Calculated properties

Q: What does r2SCAN give for SrMg3La2 in P4/mmm?
A: The theoretical band gap is 0.00 eV.

Q: What does r2SCAN+SOC give for tantalum disulphide in R3̄m, No. 166 (-0.8% axial strain in the [11̄00] direction)?
A: The theoretical band gap is 0.00 eV.

Q: What does HISS+SOC give for PdAu₂Sn₄ in R3̄m, No. 166 (+3% uniaxial deformation along [0001], cell otherwise fixed)?
A: The theoretical band gap is 0.00 eV.

Task: estimate the HSE06 result for ScAl₅N₆ in P4̄m2, No. 115 (under biaxial strain of +1.6% in the (110) plane, other dimensions fixed).
Answer: theoretical band gap 3.82 eV

Q: What does HISS give for Zr₂AuAl₃ in R3̄m, No. 166?
A: The theoretical band gap is 0.00 eV.

Q: What does r2SCAN give for Mg₃Zn₂Cu in Cmmm, No. 65?
A: The theoretical band gap is 0.00 eV.

Q: What does r2SCAN give for Sc₃Y₂N₅ in I4/mmm, No. 139?
A: The theoretical band gap is 0.41 eV.

Q: What does QSGW give for SiSe2 in Ibam?
A: The theoretical band gap is 4.01 eV.
When SiSe2 (phase not stated) is measured, the band gap is 2.4 eV.

Q: What does HSEsol give for CaCo₂Ge₂ in I4/mmm, No. 139?
A: The theoretical band gap is 0.00 eV.

Q: What does r2SCAN+D3(BJ) give for carborundum in Cmmm, No. 65 (shear strain of +4.5% between the [010] and [100] directions)?
A: The theoretical band gap is 0.00 eV.
In the lab, unstrained SiC (α, P63mc) shows a band gap of 3.0 eV (300 K).

Task: estimate the HSE06 result for BaSn2Te3 in P-3m1 (on the lattice of SrSn2Te3).
Answer: theoretical band gap 1.06 eV

Q: What does DD-r2SCANH give for BeMgZn2S4 in P-42m (-1.5% biaxial strain in the (100) plane)?
A: The theoretical band gap is 4.87 eV.

Q: What does PBEsol give for CaCuIn2 in Cmcm (at 0.5 GPa)?
A: The theoretical band gap is 0.00 eV.

Task: estimate the mBJ result for BeZnSe2 in Pna21 (at 1.5 GPa).
Answer: theoretical band gap 3.92 eV

Task: estimate the HSE06 result for LaYO₄ in Cm, No. 8 (cell parameters taken from LuYO₄).
Answer: theoretical band gap 5.58 eV

Q: What does GLLB-SC give for Be₂Cd₂STe₃ in Pmm2, No. 25 (cell parameters taken from Be₂Hg₂STe₃)?
A: The theoretical band gap is 1.93 eV.